Calculated properties

r2SCAN+DMFT at 600 K, paramagnetic gives SrCa₃Ti₃VN₈ (space group P2₁/m, no. 11) (double counting: following, bands: r2scan, kelvin: 600) an Eg (DMFT, paramagnetic) of 0.0 eV, a largest screened local moment along one axis from paramagnetic DMFT of 0.63 μ_B and a largest single-axis instantaneous local moment from dynamical mean-field theory of 1.66 μ_B.
r2SCAN+DMFT at 600 K with a fixed double counting, paramagnetic predicts that Ba5Fe8Co2As10 (space group I4/m) (double counting: fixed, bands: r2scan, kelvin: 600) has an Eg (DMFT, paramagnetic) of 0.0 eV, a largest screened local moment along one axis from paramagnetic DMFT of 1.02 μ_B and a largest single-axis instantaneous local moment from dynamical mean-field theory of 2.14 μ_B.